First-principles data

We ran r2SCAN-D4//ωB97X-D3(BJ) on the gas-phase dissociative ionization e⁻ + [LiH]2 → LiH⁺ (as loosely held pieces) + LiH + 2 e⁻ (remark: not checked against measurements) and found that its thermodynamic energy threshold E_thr at 0 K is 9.53 eV. We ran GGA-PBEsol on V_O defect in a stack of a-HfO2 sandwiched between Pt(111) electrodes (mixed Hf/Pt site (2 Hf, 1 Pt), 2.1 Å from the electrode's outermost plane at interface 2, 9.9×10¹³ cm⁻²) (remark: one site in one model; not checked against measurements) and found that its E_f at the electrode's EF (O2 molecule reference) is 1.83 eV, its gettering energy of this site's O into interior interstitial sites of the electrode (negative = favorable) is 2.97 eV and its O transfer energy from this site to the nearer interface (negative = favourable) is 0.28 eV.